DFT-PBE predicts that Zr2V3Ru (space group P63/mmc) has an E$_{f}$ of -0.26 eV atom⁻¹.